crystal, case, functional, remark, result
"native oxide of tungsten, modeled as amorphous WO3 with 4.1 OH per nm²", "reaction Hf(NO3)4 → Hf(NO3)3* + NO3*, 1.46 nm² cell", HSE06-D3(BJ)//r2SCAN+rVV10, r2SCAN+rVV10 missed its lab check on barriers; one patch of a glass that a learned potential made; the saddle covers only part of the step, activation barrier (from the adsorbed state) 0.85 eV; transition-state energy (relative to the separated reactants) -0.58 eV
bare Mo(110), "reaction F* + SiF3* → SiF4 (ligand's removal by a reducing agent's fragment; following SiF4 → SiF3* + F*; the grafted Si is bonded to three Mo of the surface), 1.12 nm² cell", RPBE//r2SCAN+rVV10, not checked against measurements; a higher saddle may lie on the way, "activation barrier 0.73 eV; reverse barrier (from the adsorbed products) 0.13 eV; overall barrier (largest rise from any state to a later one, desorption included) 0.73 eV"